Computed values

1. CoInGaO₄ in #74: r2SCAN+U V/N 11 A^3/atom
2. SrC2O4·H2O in P-1: GW (G0W0 from r2SCAN) computed minimum direct band gap 7.49 eV, quasiparticle residue at the top of the valence band 0.81, Z factor at the conduction band edge 0.83, bandgap calculated with spin–orbit coupling (SOC) 7.49 eV, computed minimum vertical band gap in the presence of SOC 7.49 eV